- α-cristobalite SiO2(101) with 4.9 single silanols per nm², C atom (in a molecule with no bond to the surface; bonded to N and 2 C; C-N 1.36 Å, C-C 1.40 to 1.41 Å) of intact adsorbed benzotriazole, coverage 0.61 per nm²: HSE06 ΔSCF on r2SCAN+rVV10 geometries (remark: not checked against measurements) core-level C 1s binding-energy shift (relative to C bonded to N and 2 C in gaseous benzotriazole, 1.36, 1.39 and 1.41 Å from its heavy neighbours) -0.03 eV
- HfO2(-111) (monoclinic, hydroxylated, 2.3 terminal OH nm⁻² + 2.3 bridging OH nm⁻²), C atom (in C7H11HfN; bonded to H, 2 C and Hf; one of 5 alike) of the adsorbed product of the step O-H* + O-Hf(C5H5)(NMe2)2* → (O)2Hf(C5H5)(NMe2)* + HNMe2 (earlier: HfCp(NMe2)3 binds at O-H and loses NMe2 as HNMe2), coverage 0.76 per nm²: r2SCAN ΔSCF on r2SCAN+rVV10 geometries (remark: not checked against measurements; the product may have lower forms) C 1s XPS chemical shift vs. C bonded to H, 2 C and Hf in the free HfCp(NMe2)3 molecule -0.41 eV, initial-state part of the C 1s shift (relative to C bonded to H, 2 C and Hf in gaseous HfCp(NMe2)3) 0.46 eV, final-state (screening) part of the C 1s shift (relative to C bonded to H, 2 C and Hf in gaseous HfCp(NMe2)3) -0.87 eV
- clean Si(100)-p(2×2) with buckled dimers, C atom (in CH3S; bonded to 3 H and S) of reacted MeSH (split into CH3S (on Si) and H (on Si)), coverage 0.85 per nm²: PBEsol ΔSCF on r2SCAN+rVV10 geometries (remark: not checked against measurements; other products may be lower) core-level C 1s binding-energy shift (relative to C bonded to 3 H and S in gaseous MeSH) -1.62 eV
- amorphous Al2O3 with 7.2 OH per nm², C atom (bonded to 2 H and 2 C; one of 2 alike) of intact adsorbed BuNH2, coverage 0.90 per nm²: r2SCAN ΔSCF on r2SCAN+rVV10 geometries (remark: not checked against measurements; one small patch, and a learned potential made the glass; the surface is metastable, as it has a lower form) core-level C 1s binding-energy shift (relative to C bonded to 2 H and 2 C in gaseous BuNH2, 1.52 and 1.52 Å from its heavy neighbours) -0.21 eV, initial-state part of the C 1s shift (relative to C bonded to 2 H and 2 C in gaseous BuNH2, 1.52 and 1.52 Å from its heavy neighbours) 0.62 eV, final-state (screening) part of the C 1s shift (relative to C bonded to 2 H and 2 C in gaseous BuNH2, 1.52 and 1.52 Å from its heavy neighbours) -0.83 eV